formula  symmetry  method  formation energy from the elements [eV per atom]
NaAg2Br4  Imma, No. 74  r2SCAN+rVV10  -0.75
TlNpGeO5  C2/c  r²SCAN  -2.25
TmMgIn  P-62m, No. 189  r²SCAN  -0.47
Pb2FeO2BrCl  Cm  r2SCAN+U+rVV10  -1.37
TiTaSi2P2  P4mm, No. 99  r²SCAN  -0.70
Sc2NpPuO8  Cmmm, No. 65  r²SCAN  -3.45
AcGa2BO6  C2/c, No. 15  r²SCAN  -2.65
RbLi4NbO5  P-1, No. 2  r²SCAN  -2.41
Cs2NaAlH6  R-3m, No. 166  r²SCAN  -0.34
Rb3Cd2Br7  I4/mmm, No. 139  r2SCAN+rVV10  -1.52
NaBiWO4(SeO4)  I-4, No. 82  r²SCAN  -1.64
Y2IrGa6  C2/m, No. 12  r²SCAN  -0.63
La2TeO5  P2_1/c, No. 14  r²SCAN  -2.75
VMo4  R-3m  r²SCAN  -0.09
YW3B4  Pmm2, No. 25  r²SCAN  -0.39
TiPtCuIn  F-43m, No. 216  r²SCAN  -0.53